The H–Al complex (H_i–Al_Hf) in ferroelectric orthorhombic hafnium(IV) oxide (charge +1, spin 1/2, about C1 symmetry, nucleus: O with 3 Hf at 2.08 to 2.20 Å and 1 O at 2.29 Å, 2.29 Å from the atom with the most spin) was studied in DFT-HSE06 (remark: a lower, rearranged state exists; the electron may be partly the host's own), where its isotropic part of the ¹⁷O hyperfine tensor equals -52.0 MHz, its ¹⁷O anisotropic HFCC A_aniso (A∥ = A_iso + 2A_aniso) equals -53.0 MHz, its nuclear quadrupole coupling constant of ¹⁷O equals -4.17 MHz, its EFG asymmetry (V_xx − V_yy)/V_zz equals 0.17, its atomic spin population (Voronoi partitioning) equals 0.321 electrons and its s-orbital spin population in the atom's PAW sphere equals 0.009 electrons.
Within DFT-HSE06, F on O's site next to Zr on Al's site in alpha-Al2O3 (space group R-3c) (charge -1, spin 1/2, about C1 symmetry, nucleus: O with 3 Al at 1.81 to 1.98 Å and 1 Zr at 2.15 Å, 2.15 Å from the atom with the most spin) is found to have an isotropic part of the ¹⁷O hyperfine tensor of -5.59 MHz, a ¹⁷O anisotropic HFCC A_aniso (A∥ = A_iso + 2A_aniso) of -5.85 MHz, a nuclear quadrupole coupling constant of ¹⁷O of 2.88 MHz, an EFG asymmetry (V_xx − V_yy)/V_zz of 0.38, an atomic spin population (Voronoi partitioning) of 0.048 electrons and a s-orbital spin population in the atom's PAW sphere of 0.001 electrons.